Calculated properties

a-InGaZnO (In:Ga:Zn = 1:1:2), Zn atom (bonded to 4 O at 1.84 to 2.05 Å), defect-free, quenched sample 6 by r2SCAN (remark: such values missed their lab check; a learned potential made the glass) → ⁶⁷Zn quadrupole coupling constant (C_Q) 26.3 MHz, EFG tensor asymmetry 0.81
low-density a-InGaZnO₄ model with ρ = 4.75 g·cm⁻³, Zn atom (bonded to 4 O; 2.13 Å from the defect) at an O vacancy holding one H (charge -1; as H on metal; the missing O was bonded to 1 Ga and 3 Zn; nearest metals Ga at 1.7 Å, Zn at 1.8 Å, Zn at 2.1 Å, Ga at 3.7 Å and In at 3.7 Å) by HSE06 on r2SCAN geometries (remark: such values missed their lab check; a learned potential made the glass; it may ionize in a larger cell; metals trap two of the electrons, and in HSE06 such forms are almost never as stable as charge +1) → ⁶⁷Zn quadrupole coupling constant (C_Q) 23.5 MHz
amorphous In-Zn mixed oxide with a molar In-to-Zn ratio of 1:5, Zn atom (bonded to 4 O at 1.94 to 1.98 Å) (the higher in coupling of 2 such), defect-free, quenched sample 1 by LAK on r2SCAN geometries (remark: such values missed their lab check; a learned potential made the glass) → ⁶⁷Zn quadrupole coupling constant (C_Q) 11.9 MHz
amorphous In-Ga-Zn oxide (In:Ga:Zn = 1:2:1), Zn atom (bonded to 4 O; 3.58 Å from the defect) at interstitial H (charge -1; as a hydroxyl; nearest metals Ga at 2.5 Å, Ga at 2.6 Å, Ga at 2.6 Å, In at 2.7 Å and Ga at 3.4 Å) by HSE06 on r2SCAN geometries (remark: such values missed their lab check; a learned potential made the glass; metals trap two of the electrons, and in HSE06 such forms are almost never as stable as charge +1; includes a lasting rearrangement of the glass) → ⁶⁷Zn quadrupole coupling constant (C_Q) 18.3 MHz
a-InGaZnO (In:Ga:Zn = 5:1:6), Zn atom (bonded to 4 O; 3.99 Å from the defect) at an O vacancy holding one H (charge +1; as H on metal; the missing O was bonded to 4 In; nearest metals In at 1.9 Å, In at 2.3 Å, In at 2.3 Å, In at 2.4 Å and In at 3.8 Å) by HSE06 on r2SCAN geometries (remark: such values missed their lab check; a learned potential made the glass) → ⁶⁷Zn quadrupole coupling constant (C_Q) -15.2 MHz
amorphous Ga-Zn mixed oxide with a molar Ga-to-Zn ratio of 1:1, Zn atom (bonded to 5 O; to 4 O without the defect; 2.17 Å from the defect) at an O vacancy (charge +2; the missing O was bonded to 1 Ga and 3 Zn; nearest metals Ga at 2.1 Å, Zn at 2.2 Å, Zn at 2.2 Å, Zn at 2.2 Å and Ga at 3.0 Å) by LAK on r2SCAN geometries (remark: such values missed their lab check; a learned potential made the glass; includes a lasting rearrangement of the glass) → ⁶⁷Zn quadrupole coupling constant (C_Q) 29.1 MHz
amorphous In-Zn mixed oxide with a molar In-to-Zn ratio of 1:3, Zn atom (bonded to 4 O; 3.70 Å from the defect) at an O vacancy (charge 0; the missing O was bonded to 2 In and 1 Zn; nearest metals Zn at 1.6 Å, In at 1.9 Å, In at 2.3 Å, Zn at 2.7 Å and Zn at 3.1 Å) by LAK on r2SCAN geometries (remark: such values missed their lab check; a learned potential made the glass; it may ionize in a larger cell; the sign means little, as η is near 1) → ⁶⁷Zn quadrupole coupling constant (C_Q) 14.2 MHz
amorphous Ga-Zn mixed oxide with a molar Ga-to-Zn ratio of 1:5, Zn atom (with a share of the trapped electrons; neighbours O at 1.97, 1.97 and 2.01 Å; nearest metal Zn at 2.51 Å; 5.08 Å from the defect) at an O vacancy holding one H (charge -1; as H on metal; the missing O was bonded to 4 Zn; nearest metals Zn at 1.8 Å, Zn at 1.8 Å, Zn at 2.2 Å, Zn at 2.7 Å and Zn at 3.3 Å) by HSE06 on r2SCAN geometries (remark: such values missed their lab check; a learned potential made the glass; metals trap two of the electrons, and in HSE06 such forms are almost never as stable as charge +1; the sign means little, as η is near 1) → ⁶⁷Zn quadrupole coupling constant (C_Q) 10.1 MHz, EFG tensor asymmetry 0.90
amorphous In-Zn mixed oxide with a molar In-to-Zn ratio of 1:2, Zn atom (bonded to 4 O; 3.57 Å from the defect) at an O vacancy holding one H (charge +1; as H on metal; the missing O was bonded to 3 In and 1 Zn; nearest metals Zn at 2.1 Å, In at 2.1 Å, In at 2.6 Å, In at 3.1 Å and In at 3.2 Å) by LAK on r2SCAN geometries (remark: such values missed their lab check; a learned potential made the glass; the sign means little, as η is near 1) → ⁶⁷Zn quadrupole coupling constant (C_Q) -26.7 MHz
amorphous In-Ga-Zn oxide (In:Ga:Zn = 1:1:4), Zn atom (bonded to 4 O; 3.33 Å from the defect) at an O vacancy (charge 0; the missing O was bonded to 1 In, 1 Ga and 1 Zn; nearest metals In at 1.1 Å, Zn at 1.8 Å, Ga at 2.9 Å, Zn at 3.1 Å and Zn at 3.3 Å) by HSE06 on r2SCAN geometries (remark: such values missed their lab check; a learned potential made the glass) → ⁶⁷Zn quadrupole coupling constant (C_Q) -14.9 MHz
a-InGaZnO (In:Ga:Zn = 2:2:1), Zn atom (bonded to 4 O; 3.48 Å from the defect) at interstitial H (charge -1; as H on metal; nearest metals In at 1.8 Å, Ga at 1.9 Å, Zn at 3.3 Å, In at 3.4 Å and In at 3.4 Å) by r2SCAN (remark: such values missed their lab check; a learned potential made the glass; usually not the lowest form at this charge; includes a lasting rearrangement of the glass) → ⁶⁷Zn quadrupole coupling constant (C_Q) 11.7 MHz, EFG tensor asymmetry 0.89
amorphous Ga-Zn mixed oxide with a molar Ga-to-Zn ratio of 2:1, Zn atom (bonded to 3 O and 1 H; to 3 O without the defect; 1.69 Å from the defect) at interstitial H (charge -1; as H on metal; nearest metals Zn at 1.6 Å, Zn at 1.7 Å, Zn at 2.4 Å, Zn at 2.8 Å and Ga at 3.5 Å) by LAK on r2SCAN geometries (remark: such values missed their lab check; a learned potential made the glass; usually not the lowest form at this charge; includes a lasting rearrangement of the glass) → ⁶⁷Zn quadrupole coupling constant (C_Q) 19.2 MHz
a-InGaZnO (In:Ga:Zn = 4:1:1), Zn atom (bonded to 5 O at 2.02 to 2.22 Å) (the lower in coupling of 2 such), defect-free, quenched sample 4 by HSE06 on r2SCAN geometries (remark: such values missed their lab check; a learned potential made the glass) → ⁶⁷Zn quadrupole coupling constant (C_Q) -7.7 MHz
a-InGaZnO (In:Ga:Zn = 3:1:1), Zn atom (bonded to 4 O; 2.54 Å from the defect) at interstitial H (charge -1; as a hydroxyl; nearest metals Zn at 2.5 Å, Ga at 2.5 Å, Zn at 2.5 Å, In at 2.6 Å and In at 2.8 Å) by LAK on r2SCAN geometries (remark: such values missed their lab check; a learned potential made the glass; it may ionize in a larger cell; metals trap two of the electrons, and in HSE06 such forms are almost never as stable as charge +1; includes a lasting rearrangement of the glass) → ⁶⁷Zn quadrupole coupling constant (C_Q) -23.0 MHz
a-InGaZnO (In:Ga:Zn = 4:2:3), Zn atom (bonded to 4 O; 3.27 Å from the defect) at interstitial H (charge -1; as H on metal; nearest metals Zn at 1.8 Å, In at 1.9 Å, Zn at 3.0 Å, Zn at 3.1 Å and In at 3.2 Å) by LAK on r2SCAN geometries (remark: such values missed their lab check; a learned potential made the glass; usually not the lowest form at this charge) → ⁶⁷Zn quadrupole coupling constant (C_Q) -14.8 MHz
a-InGaZnO (In:Ga:Zn = 2:1:2), Zn atom (bonded to 4 O; 3.61 Å from the defect) at an O vacancy holding one H (charge -1; as H on metal; the missing O was bonded to 3 In; nearest metals In at 2.1 Å, In at 2.1 Å, In at 2.2 Å, Ga at 3.3 Å and In at 3.3 Å) by HSE06 on r2SCAN geometries (remark: such values missed their lab check; a learned potential made the glass; metals trap two of the electrons, and in HSE06 such forms are almost never as stable as charge +1; the sign means little, as η is near 1) → ⁶⁷Zn quadrupole coupling constant (C_Q) 25.4 MHz
a-InGaZnO (In:Ga:Zn = 1:3:6), Zn atom (bonded to 4 O; 3.91 Å from the defect) at an O vacancy holding two H (charge +2; as one H on metal and a hydroxyl; the missing O was bonded to 1 In, 1 Ga and 2 Zn; nearest metals Ga at 1.9 Å, Zn at 2.0 Å, Zn at 2.2 Å, In at 3.1 Å and Ga at 3.5 Å) by HSE06 on r2SCAN geometries (remark: such values missed their lab check; a learned potential made the glass) → ⁶⁷Zn quadrupole coupling constant (C_Q) 18.9 MHz
a-InGaZnO (In:Ga:Zn = 2:1:1), Zn atom (bonded to 4 O at 1.91 to 2.03 Å), defect-free, quenched sample 2 by LAK on r2SCAN geometries (remark: such values missed their lab check; a learned potential made the glass) → ⁶⁷Zn quadrupole coupling constant (C_Q) 24.9 MHz
a-InGaZnO (In:Ga:Zn = 10:1:1), Zn atom (neighbours O at 2.05, 2.11, 2.12, 2.17 and 2.23 Å; H at 1.82 Å; nearest metal In at 2.89 Å; 1.82 Å from the defect) at interstitial H (charge -1; as H on metal; nearest metals Zn at 1.8 Å, In at 2.0 Å, In at 2.1 Å, Zn at 3.2 Å and In at 3.3 Å) by r2SCAN (remark: such values missed their lab check; a learned potential made the glass; usually not the lowest form at this charge) → ⁶⁷Zn quadrupole coupling constant (C_Q) 9.7 MHz, EFG tensor asymmetry 0.31
amorphous In-Ga-Zn oxide (In:Ga:Zn = 1:4:1), Zn atom (bonded to 4 O; to 5 O without the defect; 3.82 Å from the defect) at an O vacancy holding one H (charge -1; as H on metal; the missing O was bonded to 3 Ga; nearest metals Ga at 1.8 Å, Ga at 2.2 Å, Ga at 2.4 Å, Ga at 2.8 Å and Zn at 3.2 Å) by LAK on r2SCAN geometries (remark: such values missed their lab check; a learned potential made the glass; it may ionize in a larger cell; metals trap two of the electrons, and in HSE06 such forms are almost never as stable as charge +1) → ⁶⁷Zn quadrupole coupling constant (C_Q) -9.5 MHz
amorphous Ga-Zn mixed oxide with a molar Ga-to-Zn ratio of 5:1, Zn atom (bonded to 4 O at 1.89 to 2.24 Å), defect-free, quenched sample 1 by LAK on r2SCAN geometries (remark: such values missed their lab check; a learned potential made the glass) → ⁶⁷Zn quadrupole coupling constant (C_Q) 36.9 MHz
amorphous Ga-Zn mixed oxide with a molar Ga-to-Zn ratio of 1:2, Zn atom (bonded to 4 O; 3.96 Å from the defect) at an O vacancy holding two H (charge 0; as two H on metals; the missing O was bonded to 2 Ga and 1 Zn; nearest metals Ga at 1.8 Å, Zn at 2.0 Å, Zn at 2.5 Å, Zn at 2.6 Å and Zn at 3.5 Å) by HSE06 on r2SCAN geometries (remark: such values missed their lab check; a learned potential made the glass; includes a lasting rearrangement of the glass) → ⁶⁷Zn quadrupole coupling constant (C_Q) 30.6 MHz